First-principles data

- Ba2PtNiSb2 [P-6m2]: HSE formation energy -0.89 eV/atom
- Sn₂TeS₆ [P-31m, trigonal]: r2SCAN+D3(BJ) formation energy -0.37 eV/atom
- CaRhO₆Br [P312, trigonal], under biaxial strain of +2.4% in the (0001) plane: CHGNet 0.3.0 (machine-learned potential) volume 13.4 Å³/atom
- Mg2Zn4Se5Te [Cm]: LDA hole mass (harmonic mean over directions) 0.298 m_e
- SrPd₅Ga₂ [Immm, orthorhombic], under biaxial strain of +2.4% in the (100) plane: r²SCAN longest distance from Sr to its first shell of neighbours 3.923 Å, strain normal to the (100) plane -2.687 %
- TiSi₂O₆ [C222, orthorhombic], at 5 gigapascals: r²SCAN hole mass (harmonic mean over directions) 1.996 m_e
- Hf₂TiS₆ [R-3, rhombohedral], at 2 gigapascals: HSE06+D3(BJ) onset of strong absorption (10 per μm) 2.104 eV, reflectance at 589 nm 36.59 %, refractive index at 589 nm 4.004, extinction coefficient at 589 nm 0.468, refractive index at 193 nm 2.209, extinction coefficient at 193 nm 1.569
- CuF3 [C2/m]: SOGGA11-X largest spin moment on one atom 1.270 μB
- In₂AlPAs₂ [P3m1, trigonal], at 6 gigapascals: SCAN (remark: doubtful) electron effective mass 0.09 m_e
- YPdAl₅ [P4/mmm, tetragonal], -1% uniaxial deformation along [100]: HSE density of states within about 0.2 eV of the Fermi level 0.267 states/eV per atom, energy relative to the unstrained cell 1.156 meV/atom, uniaxial stress, positive in tension -2.024 GPa
- VWZn [P3m1, trigonal]: PBEsol+DMFT largest lasting moment of a d shell in the paramagnet 0.289 μB, largest instantaneous moment of a d shell 1.883 μB, mass enhancement of the quasiparticles 1.195
- C₁₀HgMn₂O₁₀ [P-1, triclinic]: RS-DDH calculated smallest direct gap 5.039 eV